DFT results

We ran r²SCAN on ordered Mg0.5Cd0.5BeS2 (C2221) and found that its formation energy per atom is -1.15 eV/atom.
We ran r2SCAN+rVV10 on RbNbSeS (P63mc) and found that its formation energy per atom is -1.26 eV/atom.
When the (010) surface of Mg3MnCo4Ni (Imma) is calculated with RPBE, the N adsorption energy (RPBE) is -0.42 eV.
We ran r²SCAN on Ti2CdN (C2/m) and found that its magnetization M is 0.00 Bohr magnetons per atom.
We ran r2SCAN+rVV10 on a Sr3In2Ge3O12(110) slab (Ia-3d) and found that its valence band maximum below the vacuum level is 5.38 eV.
When SiTe2 (silicon ditelluride) (P21/c) is calculated with r2SCAN+rVV10, the ρ_calc is 4.37 g/cm3, the energy relative to the most stable decomposition products is 14 meV atom⁻¹ and the E_coh is 3.34 eV/atom. Measurements on SiTe2 (CdI2 type, P-3m1) find a density of 4.39 g/cm³ (pycnometry).
When Sc2S3 (P-1) is calculated with r²SCAN, the average volume per atom is 21.3 Å³/atom.
We ran rev-vdW-DF2 on TiTaS4 (C2/c) and found that its formation energy per atom is -1.24 eV/atom.